DFT results

Ta2NbSi [Ama2] by HSE06 -> volume 16.6 Å³ per atom
Sc4Sb2AsTe [Cmmm] by HISS -> volume 23.9 Å³ per atom
Ti$_{2}$CoAl$_{3}$ [R$\bar{3}$m, #166], at 4 GPa by HSE06 -> volume 14.1 Å³ per atom
Ca2MgBiAs [Cmc21] by PBEsol -> volume 27.1 Å³ per atom
YScIn$_{2}$N$_{4}$ [R3m, #160] by PBEsol -> volume 12.6 Å³ per atom
cubic magnesium peroxide by SOGGA -> volume 9.4 Å³ per atom
VNb [Imma, #74] by MACE-MPA-0 (machine-learned potential) (remark: doubtful: it relaxed to a cell whose proportions differ from the given one's by over 8%) -> volume 16.0 Å³ per atom
Ga$_{2}$AlBP$_{4}$ [I$\bar{4}$2m, #121] by r2SCAN-L -> volume 17.8 Å³ per atom